Relaxed structures from a DFT study of these cases:
- Cu on Si's site with added H near the interface of SiO2 on Si(001)
- Cu on Si's site near the interface of SiO2 on Si(001)

They can include metastable forms and reference structures, such as a clean host or a free molecule. Learned potentials proposed many of the starting structures, and made any amorphous part.

A periodic cell (CuH6O86Si165, charge +2, net moment 1 μB), relaxed in r2SCAN:
258
Lattice="12.1738 0 0 0 12.1738 0 -0.3008 0.1299 29.8115" pbc="T T T"
O 0.962 8.338 0.023
O 5.97 6.084 0.115
Si 9.367 11.262 0.103
O 3.815 1.41 0.236
Si 2.459 8.963 0.393
Si 2.263 0.948 0.529
O 10.41 10.087 0.485
Si 4.48 5.567 0.626
Si 11.72 7.685 0.628
Si 7.117 10.586 0.62
Si 5.3 1.944 0.691
Si 11.901 3.93 0.726
Si 7.464 6.632 0.665
Si 9.552 3.294 0.892
O 9.891 0.302 1.028
Si 2.323 11.001 1.7
Si 3.521 7.356 1.839
Si 6.118 0.095 1.931
Si 7.204 8.609 1.932
Si 10.898 9.446 1.932
Si 1.108 2.459 1.959
Si 8.412 4.979 2.039
Si 12.099 5.88 2.006
Si 4.822 3.756 2.081
Si 9.661 1.403 2.218
Si 4.177 11.581 3.15
Si 5.33 8.026 3.244
Si 0.511 10.428 3.165
Si 2.919 3.156 3.314
Si 1.764 6.659 3.263
Si 9.034 9.108 3.341
Si 7.804 0.705 3.441
Si 6.644 4.3 3.419
Si 10.239 5.567 3.397
Si 11.576 1.802 3.454
Si 3.547 1.238 4.577
Si 1.123 8.567 4.561
Si 4.75 9.82 4.638
Si 10.873 3.694 4.713
Si 2.358 4.929 4.734
Si 5.99 6.193 4.657
Si 8.443 10.982 4.691
Si 12.123 12.127 4.732
Si 7.204 2.494 4.805
Si 9.646 7.359 4.775
Si 1.774 0.631 6.025
Si 5.326 1.856 6.035
Si 4.196 5.546 6.046
Si 11.516 7.989 6.031
Si 2.929 9.178 5.983
Si 6.587 10.387 6.022
Si 9.06 3.092 6.097
Si 0.515 4.327 6.059
Si 7.796 6.751 6.078
Si 10.263 11.587 6.067
Si 5.976 0.038 7.395
Si 9.675 1.263 7.434
Si 1.141 2.476 7.386
Si 4.769 3.697 7.4
Si 8.428 4.921 7.44
Si 12.098 6.156 7.41
Si 3.557 7.37 7.39
Si 7.189 8.576 7.425
Si 10.874 9.776 7.432
Si 2.351 10.988 7.392
Si 7.813 0.658 8.741
Si 11.506 1.909 8.786
Si 2.949 3.098 8.758
Si 6.592 4.286 8.775
Si 10.276 5.542 8.775
Si 1.748 6.747 8.765
Si 5.37 7.948 8.791
Si 9.029 9.168 8.777
Si 0.524 10.425 8.767
Si 4.157 11.589 8.766
Si -0.079 0.081 10.134
Si 3.562 1.267 10.109
Si 7.236 2.476 10.127
Si 2.372 4.923 10.137
Si 9.609 7.327 10.138
Si 1.112 8.574 10.098
Si 4.761 9.77 10.142
Si 8.411 11.014 10.104
Si 10.926 3.755 10.179
Si 5.979 6.105 10.155
Si 10.227 11.677 11.448
Si 1.743 0.699 11.495
Si 5.403 1.846 11.459
Si 9.067 3.126 11.48
Si 7.806 6.686 11.528
Si 11.444 7.995 11.451
Si 2.914 9.12 11.488
Si 6.59 10.398 11.475
Si 0.615 4.374 11.585
Si 4.163 5.465 11.564
Si 10.77 9.82 12.749
Si 9.671 1.323 12.837
Si 7.149 8.544 12.793
Si 2.316 10.981 12.77
Si 5.997 12.223 12.842
Si 1.214 2.515 12.937
Si 4.819 3.61 12.892
Si 8.455 4.876 12.926
Si -0.016 6.299 12.889
Si 3.513 7.31 12.891
Si 8.952 9.21 14.125
Si 0.452 10.365 14.064
Si 4.148 11.508 14.13
Si 7.83 0.746 14.179
Si 11.496 1.927 14.215
Si 10.368 5.547 14.216
Si 5.357 7.929 14.213
Si 6.606 4.212 14.311
Cu 1.792 6.546 14.33
Si 3.088 2.93 14.361
Si 0.968 8.456 15.319
Si 9.666 7.411 15.428
Si -0.128 12.181 15.438
Si 5.974 6.122 15.528
Si 4.775 9.749 15.549
Si 8.349 11.059 15.454
Si 10.953 3.741 15.633
Si 2.65 4.849 15.616
Si 3.607 1 15.664
Si 7.165 2.376 15.776
Si 7.929 6.582 16.701
Si 2.795 9.194 16.707
Si 10.267 11.423 16.742
Si 11.241 8.442 16.839
Si 6.428 10.912 16.81
Si 1.766 12.165 16.824
Si 8.921 3.553 16.908
Si 0.755 4.28 16.908
Si 5.548 1.029 17.034
O 8.314 5.059 17.141
Si 4.392 5.429 17.115
O 10.774 9.943 17.234
O 2.153 10.614 17.198
O 0.524 5.697 17.66
H 5.026 4.269 17.808
H 10.021 0.105 17.931
O 7.827 7.6 17.963
O 3.013 8.24 18.023
O 1.026 3.183 18.084
O 6.901 10.147 18.188
O 1.351 0.606 18.269
O 11.44 7.802 18.314
O 9.274 3.104 18.436
Si 4.139 7.225 18.651
Si 11.784 6.316 18.838
Si 6.995 8.666 18.849
O 5.481 8.104 18.916
Si 1.593 2.006 19.037
O 10.424 5.465 18.959
Si 4.606 1.334 19.228
O 3.198 2.18 19.229
Si 9.707 4.165 19.603
O 4.317 12.003 19.799
O 5.617 2.132 20.205
O 0.451 6.359 20.189
O 3.714 6.72 20.152
O 7.775 8.804 20.247
O 0.781 1.95 20.431
O 8.425 4.674 20.415
O 10.792 3.432 20.507
H 2.128 11.005 20.608
O 6.082 5.743 20.784
O 10.584 0.874 21.123
O 8.003 1.472 21.063
H 2.434 7.982 21.15
O 8.708 11.141 21.115
Si 3.461 11.387 21.067
Si 11.542 2.188 21.186
Si 4.718 6.363 21.405
Si 6.563 2.039 21.518
Si 7.288 4.946 21.511
Si 9.106 0.437 21.64
Si 8.108 9.704 21.558
Si 0.555 6.955 21.686
O 4.211 10.097 21.687
O 1.735 8.048 21.808
O 6.749 3.536 22.101
O 11.33 7.66 22.059
O 3.366 0.365 22.201
O 5.078 7.71 22.208
O 4.025 5.245 22.335
O 6.722 9.846 22.364
O 9.197 9.034 22.521
O 5.878 1.093 22.65
O 0.784 5.672 22.645
Si 5.236 9.268 22.611
O 11.787 2.636 22.72
O 7.795 5.855 22.752
Si 4.349 1.146 23.214
O 3.903 2.692 23.176
O 9.981 4.574 23.194
Si 10.398 8.242 23.228
O 9.022 0.527 23.256
Si 3.886 4.237 23.594
Si 11.006 3.505 23.846
Si 8.968 5.655 23.851
O 9.752 7.039 24.11
Si 1.078 5.303 24.182
O 11.289 9.158 24.231
O 4.962 9.432 24.207
O 2.468 4.515 24.305
O 11.287 0.232 24.462
Si 9.838 0.933 24.581
O 4.249 0.456 24.684
O 10.09 2.52 24.739
O -0.084 4.31 24.736
O 5.053 4.508 24.693
O 1.128 6.666 25.035
O 1.694 12.003 24.962
O 4.801 7.051 25.142
O 8.388 5.115 25.254
Si 5.426 8.507 25.459
O 7.054 8.496 25.607
Si 0.216 12.161 25.603
Si 11.177 9.387 25.839
Si 3.085 12.285 25.755
O 9.045 0.452 25.886
Si 4.949 5.619 25.866
O 9.583 9.437 26.101
O -0.244 10.758 26.31
Si 1.109 7.383 26.477
O 2.252 8.531 26.504
O 0.306 1.324 26.564
O 11.856 8.143 26.648
Si 8.067 9.27 26.614
O 2.908 1.405 26.73
Si 7.753 5.075 26.728
O 3.307 11.017 26.733
O 3.684 5.253 26.786
O 6.285 5.745 26.76
O 7.447 10.753 26.83
O 4.812 8.975 26.89
O 7.468 3.551 27.175
Si 3.317 9.489 27.245
Si 8.272 12.099 27.175
Si 1.551 1.94 27.44
O 1.739 3.56 27.62
O 1.382 6.222 27.599
O 7.263 1.032 27.771
Si 2.469 5.016 27.806
O 8.736 5.869 27.756
O 8.168 8.476 28.023
Si 7.284 2.52 28.39
O 9.327 11.744 28.357
Si 8.735 7.151 28.773
O 3.01 9.398 28.845
O 1.27 1.231 28.883
H -0.155 4.299 29.136
O 5.892 2.63 29.24
H 6.014 10.495 29.2
O 3.143 5.163 29.286
O 10.261 7.418 29.331
O 8.553 2.8 29.353

A periodic cell (CuH6O86Si165, charge +3), relaxed in r2SCAN:
258
Lattice="12.1738 0 0 0 12.1738 0 -0.3008 0.1299 29.8115" pbc="T T T"
O 0.961 8.334 0.028
O 5.968 6.079 0.115
Si 9.373 11.258 0.093
O 3.818 1.413 0.243
Si 2.458 8.961 0.381
Si 2.266 0.951 0.517
O 10.408 10.075 0.481
Si 4.477 5.565 0.613
Si 11.716 7.679 0.619
Si 7.12 10.587 0.607
Si 5.306 1.948 0.681
Si 11.902 3.931 0.716
Si 7.464 6.632 0.653
Si 9.551 3.291 0.883
O 9.901 0.291 1.027
Si 2.325 11 1.705
Si 3.522 7.355 1.844
Si 6.121 0.091 1.927
Si 7.202 8.609 1.925
Si 10.894 9.443 1.93
Si 1.108 2.463 1.959
Si 8.414 4.977 2.032
Si 12.1 5.876 2.012
Si 4.824 3.758 2.083
Si 9.665 1.397 2.209
Si 4.181 11.582 3.144
Si 5.333 8.026 3.239
Si 0.511 10.424 3.159
Si 2.922 3.155 3.309
Si 1.764 6.658 3.26
Si 9.03 9.103 3.335
Si 7.808 0.704 3.433
Si 11.575 1.802 3.449
Si 6.646 4.3 3.414
Si 10.237 5.564 3.394
Si 3.554 1.235 4.58
Si 1.123 8.567 4.567
Si 4.751 9.818 4.639
Si 10.875 3.691 4.716
Si 2.357 4.925 4.737
Si 5.99 6.19 4.659
Si 8.446 10.979 4.688
Si 12.125 12.125 4.73
Si 7.21 2.49 4.802
Si 9.643 7.356 4.775
Si 1.775 0.633 6.021
Si 5.331 1.859 6.033
Si 4.194 5.546 6.045
Si 11.513 7.988 6.03
Si 2.93 9.181 5.982
Si 6.59 10.389 6.017
Si 9.06 3.093 6.095
Si 0.514 4.329 6.06
Si 7.796 6.749 6.077
Si 10.264 11.589 6.063
Si 5.982 0.039 7.396
Si 9.678 1.263 7.436
Si 1.144 2.476 7.388
Si 4.77 3.695 7.403
Si 8.428 4.919 7.443
Si 12.095 6.156 7.414
Si 3.556 7.369 7.391
Si 7.188 8.575 7.424
Si 10.874 9.776 7.434
Si 2.354 10.989 7.394
Si 7.815 0.662 8.742
Si 11.505 1.915 8.787
Si 2.949 3.102 8.759
Si 6.59 4.289 8.776
Si 10.272 5.543 8.776
Si 1.746 6.75 8.765
Si 5.372 7.95 8.789
Si 9.028 9.171 8.776
Si 0.524 10.43 8.767
Si 4.161 11.596 8.763
Si -0.077 0.085 10.136
Si 3.565 1.27 10.111
Si 7.237 2.478 10.13
Si 2.371 4.926 10.139
Si 9.603 7.327 10.137
Si 1.111 8.575 10.099
Si 4.762 9.773 10.139
Si 8.413 11.014 10.107
Si 10.926 3.758 10.182
Si 5.977 6.107 10.158
Si 11.438 7.999 11.445
Si 10.229 11.682 11.449
Si 1.744 0.707 11.496
Si 5.402 1.853 11.463
Si 9.066 3.129 11.483
Si 7.804 6.688 11.53
Si 2.917 9.127 11.482
Si 6.59 10.402 11.476
Si 0.613 4.38 11.588
Si 4.161 5.47 11.565
Si 10.769 9.82 12.747
Si 9.671 1.324 12.839
Si 7.146 8.545 12.796
Si 2.319 10.985 12.766
Si 5.999 12.227 12.844
Si 1.216 2.522 12.94
Si 4.819 3.617 12.896
Si 8.451 4.877 12.929
Si -0.025 6.306 12.89
Si 3.514 7.319 12.892
Si 8.952 9.215 14.126
Si 0.458 10.355 14.06
Si 4.146 11.516 14.133
Si 7.83 0.75 14.185
Si 11.497 1.928 14.215
Si 10.362 5.543 14.219
Si 5.358 7.932 14.219
Si 6.603 4.215 14.318
Cu 1.796 6.528 14.31
Si 3.084 2.945 14.366
Si 0.974 8.44 15.315
Si 9.658 7.409 15.424
Si -0.123 12.177 15.429
Si 5.97 6.123 15.535
Si 4.779 9.755 15.549
Si 8.351 11.061 15.457
Si 10.952 3.738 15.637
Si 2.652 4.859 15.638
Si 3.61 1.009 15.666
Si 7.163 2.379 15.78
Si 7.926 6.584 16.71
Si 2.799 9.191 16.71
Si 10.274 11.422 16.743
Si 11.234 8.43 16.842
Si 6.431 10.917 16.818
Si 1.766 12.166 16.825
Si 8.92 3.553 16.915
Si 0.748 4.281 16.919
Si 5.547 1.034 17.043
O 8.313 5.06 17.14
Si 4.397 5.431 17.133
O 10.791 9.941 17.216
O 2.152 10.612 17.186
O 0.513 5.701 17.662
H 5.034 4.265 17.813
H 10.035 0.099 17.936
O 7.828 7.605 17.965
O 3.015 8.237 18.022
O 1.024 3.182 18.088
O 6.904 10.149 18.19
O 1.349 0.606 18.266
O 11.428 7.8 18.316
O 9.277 3.103 18.438
Si 4.14 7.229 18.664
Si 11.778 6.316 18.848
O 5.481 8.11 18.915
Si 6.997 8.669 18.857
Si 1.592 2.004 19.043
O 10.418 5.465 18.965
Si 4.603 1.334 19.239
O 3.196 2.179 19.226
Si 9.706 4.162 19.611
O 4.313 12 19.798
O 5.614 2.134 20.209
O 0.455 6.366 20.19
O 3.714 6.725 20.16
O 7.776 8.804 20.252
O 0.782 1.945 20.434
O 8.42 4.666 20.415
O 10.799 3.432 20.506
H 2.125 11.003 20.609
O 6.079 5.741 20.784
O 10.582 0.874 21.12
O 8.001 1.475 21.06
O 8.706 11.143 21.112
Si 3.457 11.383 21.069
Si 11.542 2.185 21.19
H 2.437 7.994 21.171
Si 4.719 6.362 21.413
Si 6.563 2.04 21.522
Si 7.285 4.945 21.513
Si 9.103 0.439 21.638
Si 8.108 9.708 21.564
Si 0.555 6.958 21.691
O 4.207 10.093 21.689
O 1.73 8.054 21.82
O 6.747 3.536 22.106
O 11.325 7.658 22.056
O 3.365 0.365 22.199
O 5.082 7.71 22.212
O 4.025 5.245 22.341
O 6.72 9.851 22.365
O 9.197 9.039 22.527
O 0.784 5.672 22.645
Si 5.236 9.27 22.613
O 5.878 1.091 22.65
O 11.786 2.633 22.723
O 7.796 5.859 22.748
Si 4.349 1.145 23.214
O 3.901 2.69 23.177
O 9.981 4.573 23.191
Si 10.398 8.243 23.228
O 9.018 0.53 23.253
Si 3.884 4.234 23.598
Si 11.004 3.505 23.847
Si 8.969 5.656 23.846
O 9.753 7.04 24.111
Si 1.077 5.301 24.182
O 11.294 9.155 24.23
O 4.962 9.432 24.21
O 2.466 4.513 24.309
O 11.282 0.229 24.462
Si 9.835 0.935 24.578
O 4.25 0.453 24.683
O 10.088 2.521 24.74
O -0.086 4.31 24.738
O 5.051 4.503 24.697
O 1.127 6.663 25.036
O 1.692 12.004 24.959
O 4.802 7.048 25.145
O 8.386 5.116 25.248
Si 5.427 8.505 25.458
O 7.054 8.491 25.607
Si 0.213 12.16 25.599
Si 3.084 0.111 25.751
Si 11.179 9.387 25.836
O 9.038 0.455 25.882
Si 4.95 5.616 25.866
O 9.584 9.44 26.098
O -0.243 10.758 26.31
Si 1.105 7.383 26.474
O 2.25 8.529 26.506
O 0.302 1.323 26.562
Si 8.069 9.267 26.608
O 2.907 1.405 26.728
Si 7.753 5.068 26.719
O 11.854 8.144 26.651
O 3.304 11.019 26.735
O 3.685 5.256 26.791
O 6.284 5.736 26.765
O 7.447 10.748 26.834
O 4.813 8.975 26.89
O 7.474 3.541 27.165
Si 3.317 9.49 27.237
Si 8.272 12.095 27.17
Si 1.548 1.942 27.429
O 1.734 3.56 27.619
O 1.378 6.224 27.603
O 7.261 1.022 27.779
Si 2.463 5.017 27.8
O 8.737 5.857 27.755
O 8.174 8.472 28.02
Si 7.287 2.515 28.38
O 9.332 11.742 28.351
Si 8.735 7.144 28.759
O 3.011 9.398 28.842
O 1.271 1.236 28.879
H -0.146 4.3 29.129
O 5.895 2.634 29.235
H 6.012 10.493 29.192
O 8.552 2.796 29.349
O 3.134 5.16 29.288
O 10.26 7.405 29.33

A periodic cell (CuH6O86Si165, charge -1, net moment 2 μB), relaxed in r2SCAN:
258
Lattice="12.1738 0 0 0 12.1738 0 -0.3008 0.1299 29.8115" pbc="T T T"
O 0.967 8.334 0.003
O 5.975 6.078 0.103
Si 9.359 11.258 0.114
O 3.814 1.398 0.21
Si 2.463 8.957 0.407
Si 2.263 0.932 0.543
O 10.421 10.101 0.483
Si 4.486 5.559 0.643
Si 11.728 7.686 0.638
Si 7.116 10.574 0.634
Si 5.292 1.93 0.701
Si 11.91 3.919 0.736
Si 7.462 6.624 0.678
Si 9.562 3.294 0.899
O 9.874 0.321 1.006
Si 2.324 10.99 1.684
Si 3.52 7.347 1.828
Si 6.115 0.088 1.929
Si 7.206 8.596 1.938
Si 10.909 9.442 1.929
Si 1.117 2.442 1.952
Si 8.415 4.974 2.042
Si 12.102 5.878 1.989
Si 4.824 3.744 2.074
Si 9.662 1.403 2.222
Si 5.327 8.017 3.247
Si 0.516 10.426 3.17
Si 4.173 11.57 3.152
Si 2.92 3.15 3.32
Si 1.766 6.65 3.266
Si 9.042 9.102 3.339
Si 7.806 0.697 3.441
Si 6.644 4.292 3.418
Si 10.248 5.564 3.395
Si 11.582 1.79 3.453
Si 3.544 1.23 4.569
Si 1.124 8.558 4.551
Si 4.748 9.813 4.634
Si 10.876 3.686 4.702
Si 2.364 4.926 4.729
Si 5.992 6.186 4.652
Si 8.441 10.971 4.68
Si -0.049 12.119 4.729
Si 7.204 2.49 4.797
Si 9.651 7.352 4.77
Si 1.779 0.621 6.026
Si 5.329 1.846 6.03
Si 4.2 5.539 6.049
Si 11.522 7.98 6.031
Si 2.929 9.165 5.983
Si 6.588 10.378 6.019
Si 9.064 3.081 6.089
Si 0.52 4.316 6.056
Si 7.799 6.744 6.072
Si 10.261 11.568 6.057
Si 9.671 1.24 7.413
Si 1.142 2.465 7.38
Si 4.772 3.687 7.395
Si 8.429 4.911 7.428
Si -0.073 6.144 7.404
Si 3.561 7.362 7.391
Si 7.192 8.569 7.418
Si 10.877 9.767 7.428
Si 2.355 10.977 7.389
Si 5.98 12.205 7.388
Si 7.817 0.648 8.742
Si 11.496 1.876 8.762
Si 2.951 3.092 8.757
Si 6.596 4.281 8.772
Si 10.271 5.531 8.766
Si 1.75 6.734 8.765
Si 5.379 7.943 8.786
Si 9.032 9.155 8.773
Si 0.53 10.406 8.769
Si 4.168 11.581 8.761
Si -0.074 0.067 10.13
Si 3.559 1.256 10.104
Si 7.233 2.467 10.126
Si 10.915 3.714 10.137
Si 2.367 4.908 10.138
Si 9.622 7.321 10.136
Si 1.117 8.561 10.105
Si 4.768 9.769 10.134
Si 8.425 11.004 10.106
Si 5.972 6.095 10.155
Si 1.745 0.682 11.502
Si 5.392 1.85 11.46
Si 9.066 3.117 11.476
Si 0.57 4.337 11.531
Si 7.81 6.681 11.517
Si 11.46 7.94 11.457
Si 2.94 9.114 11.474
Si 6.602 10.391 11.471
Si 10.248 11.643 11.458
Si 4.153 5.5 11.561
Si 9.683 1.311 12.83
Si 7.171 8.541 12.801
Si 10.82 9.786 12.761
Si 2.32 10.961 12.77
Si 5.994 12.22 12.835
Si 1.205 2.513 12.919
Si 4.797 3.627 12.877
Si 8.458 4.875 12.931
Si 0.026 6.215 12.857
Si 3.462 7.321 12.911
Si 8.984 9.197 14.117
Si 0.486 10.33 14.098
Si 4.146 11.51 14.13
Si 7.832 0.746 14.166
Si 11.502 1.922 14.218
Si 10.39 5.548 14.177
Si 5.348 7.941 14.172
Si 6.588 4.222 14.287
Cu 1.763 6.581 14.32
Si 3.068 2.978 14.35
Si 9.721 7.412 15.439
Si 1.03 8.474 15.437
Si 8.365 11.058 15.437
Si -0.104 12.167 15.424
Si 5.977 6.144 15.511
Si 3.601 1.041 15.631
Si 10.964 3.75 15.625
Si 2.598 4.883 15.621
Si 4.768 9.744 15.552
Si 7.17 2.392 15.756
Si 7.948 6.589 16.653
Si 10.278 11.434 16.724
Si 2.789 9.277 16.763
Si 6.433 10.909 16.778
Si 1.78 12.222 16.817
Si 8.931 3.565 16.877
Si 0.762 4.301 16.916
Si 11.284 8.478 16.858
Si 5.549 1.034 16.996
O 8.322 5.069 17.141
Si 4.373 5.47 17.083
O 10.741 9.96 17.272
O 2.276 10.738 17.305
O 0.464 5.737 17.631
H 5.012 4.352 17.848
H 10.021 0.146 17.892
O 7.829 7.602 17.933
O 3.043 8.335 18.102
O 1.306 0.7 18.237
O 0.998 3.292 18.198
O 6.895 10.152 18.179
O 9.273 3.111 18.422
O 11.403 7.837 18.362
Si 4.146 7.257 18.634
Si 11.756 6.341 18.827
Si 7.01 8.666 18.818
Si 1.585 2.06 19.046
O 10.401 5.486 19.003
O 5.508 8.093 18.97
Si 4.611 1.348 19.19
O 3.197 2.186 19.246
Si 9.698 4.16 19.589
O 4.34 12.023 19.806
O 3.714 6.719 20.141
O 5.618 2.14 20.193
O 0.443 6.346 20.18
O 7.809 8.808 20.22
O 8.418 4.641 20.432
O 0.794 1.951 20.463
O 10.773 3.421 20.512
H 2.141 11.006 20.584
O 6.08 5.731 20.794
Si 3.47 11.394 21.044
O 10.589 0.871 21.142
O 8 1.471 21.072
H 2.422 7.958 21.107
O 8.715 11.143 21.126
Si 11.544 2.192 21.184
Si 4.71 6.363 21.384
Si 6.553 2.036 21.504
Si 7.281 4.93 21.515
Si 8.117 9.696 21.532
Si 9.107 0.441 21.643
Si 0.555 6.94 21.666
O 4.216 10.106 21.684
O 1.75 8.019 21.795
O 6.736 3.524 22.116
O 11.341 7.658 22.063
O 3.349 0.355 22.202
O 5.072 7.703 22.206
O 4.017 5.247 22.327
O 6.729 9.828 22.343
O 9.2 9.029 22.512
O 5.867 1.084 22.637
O 0.775 5.665 22.643
Si 5.239 9.263 22.591
O 11.782 2.638 22.726
O 7.787 5.842 22.76
Si 4.339 1.139 23.201
O 3.898 2.688 23.173
O 9.977 4.572 23.204
Si 10.398 8.238 23.221
O 9.02 0.532 23.263
Si 3.883 4.236 23.581
Si 11.005 3.505 23.85
Si 8.961 5.651 23.856
O 9.748 7.038 24.105
Si 1.077 5.301 24.177
O 11.283 9.157 24.229
O 4.974 9.432 24.193
O 2.464 4.509 24.294
O 11.29 0.233 24.462
Si 9.84 0.933 24.585
O 4.245 0.454 24.677
O 10.094 2.52 24.749
O -0.085 4.312 24.741
O 5.048 4.509 24.682
O 1.132 6.665 25.029
O 1.693 11.995 24.959
O 4.8 7.052 25.13
O 8.388 5.115 25.262
Si 5.428 8.507 25.447
O 7.056 8.495 25.601
Si 0.217 12.159 25.605
Si 11.175 9.381 25.837
Si 3.085 12.278 25.752
O 9.056 0.444 25.889
Si 4.945 5.619 25.857
O 9.582 9.43 26.101
O -0.246 10.754 26.305
Si 1.114 7.377 26.476
O 2.256 8.525 26.496
O 0.312 1.321 26.562
O 11.86 8.137 26.638
Si 8.064 9.267 26.618
O 2.908 1.397 26.724
Si 7.75 5.079 26.739
O 6.28 5.75 26.747
O 3.309 11.007 26.722
O 3.676 5.253 26.769
O 7.447 10.754 26.813
O 4.814 8.973 26.877
O 7.457 3.557 27.182
Si 8.272 12.097 27.18
Si 3.319 9.482 27.251
Si 1.557 1.93 27.454
O 1.75 3.551 27.612
O 1.383 6.21 27.589
O 7.267 1.041 27.754
Si 2.476 5.009 27.812
O 8.731 5.881 27.755
O 8.159 8.473 28.021
Si 7.283 2.522 28.403
O 9.319 11.73 28.357
Si 8.734 7.156 28.793
O 3.013 9.388 28.84
O 1.272 1.213 28.881
H -0.166 4.289 29.138
O 5.889 2.617 29.239
H 6.03 10.488 29.201
O 8.559 2.804 29.347
O 3.158 5.159 29.276
O 10.264 7.433 29.322
